First-principles data

crystal & case & theory & remark & ⁶⁷Zn Fermi contact coupling constant [MHz] & principal value of A(⁶⁷Zn) with the smallest magnitude [MHz] & principal ⁶⁷Zn hyperfine coupling constant of intermediate magnitude [MHz] & largest-magnitude principal value of the ⁶⁷Zn hyperfine tensor [MHz] \\
\hline
low-density a-InGaZnO$_4$ (ρ = 5.53 g/cm³) & Zn atom (neighbours O at 1.87, 1.91, 2.09 and 2.35 Å; H at 1.82 Å; nearest metal Ga at 3.08 Å; 1.82 Å from the defect) at interstitial H (charge 0; as H on metal; nearest metals Zn at 1.8 Å, Zn at 1.8 Å, Zn at 3.4 Å, Zn at 3.4 Å and Ga at 3.5 Å) & DFT (r2SCAN) & a learned potential made the glass; the isotropic part lacks core polarization; this form is never the stable one in HSE06 & -52.4 & -36.0 & -53.0 & -68.1 \\